NbVO5 (Cm) (at 16 GPa) was studied in AM05, where its calculated energy gap equals 1.50 eV. Within HSE06@PBE, Sn₂CSiO₈ (C2) (+3% equibiaxial strain in (100)) is found to have a calculated energy gap of 4.18 eV. LaMn₂Si₂ (I4/mmm) (+3% axial strain in the [110] direction) was studied in PBE, where its calculated energy gap equals 0.00 eV. AlPS₄ (P4̄2c) (+3% equibiaxial strain in (001)) was studied in HSE06@PBE, where its calculated energy gap equals 3.56 eV. YCu2Lu (Fm-3m) was studied in PBEsol, where its calculated energy gap equals 0.00 eV. Within HSE06, ordered In₀.₅Ga₀.₂₅Al₀.₂₅P (Pmm2) is found to have a calculated energy gap of 2.25 eV. In experiments on In0.5Ga0.25Al0.25P (alloy, F-43m), the band gap is 2.25 eV (disordered alloy, at direct-indirect crossover composition). ordered In₀.₅Al₀.₅N (P3m1) (-3% equibiaxial strain in (0001)) was studied in revTPSS, where its calculated energy gap equals 0.00 eV. Measurements on In0.5Al0.5N (alloy, wurtzite, P63mc) find an optical gap of 2.56 eV (film, sputtered on sapphire, degenerate n-type 10^20-10^21 cm-3, Burstein-Moss shifted). α-Bi₂SeO₅ (+1.5% axial strain in the [001] direction) was studied in optB88-vdW, where its calculated energy gap equals 2.72 eV.